First-principles data

Formula; Space group; System; Functional; Mean atomic volume [Å³/atom]
intermetallic TiTaIn₂; P4/mmm, #123; -; r2SCAN meta-GGA; 19
Cs2HgBr; Cmcm; -; HSE06 hybrid DFT; 53
SrAgSeCl; P4/nmm; -; r2SCAN meta-GGA; 24
AgZnGaSe₃ (silver zinc gallium selenide); Cm, #8; -; DFT (PBEsol); 24
Al₃Ga₂P₂Sb₃; R3m, #160; under 1.5 GPa pressure; optB88-vdW; 26
Al₃NPAs; Imm2, #44; -2% (001) biaxial strain; r2SCAN meta-GGA; 17
SrCaTe2; P4/mmm; -; PET-OMat-S (machine-learned potential); 36
WSnCu₆SeS₇; R3m, #160; -; DFT (PBEsol); 20